Simulation summary

4H-silicon carbide, H_i, 4H, q = -1, without phonon-carrier scattering, n_def = 1×10²⁰ cm⁻³ by HSE06 (partly with r2SCAN force constants) + T-matrix and Boltzmann transport (remark: the same calculation in r2SCAN missed its lab check on dopants that give free carriers; the defect's scattering is probably a little low) => κ_lat perpendicular to c at 300 K 303 W m⁻¹ K⁻¹, κ_ph(300 K) along c 264 W m⁻¹ K⁻¹